formula & case & functional & remark & (0/-1) charge transition level above the VBM of InP [eV] \\
\hline
an In dangling bond (backed by two P and one O) near the interface of Al2O3 on In-terminated InP(001) & 0.4 Å into the InP from interface 1, the upper cation-terminated (001) face of InP against Al2O3 & HSE06 hybrid DFT & one site in one model; one charge is only metastable; this method failed its lab check on Si and SiC & 1.44 \\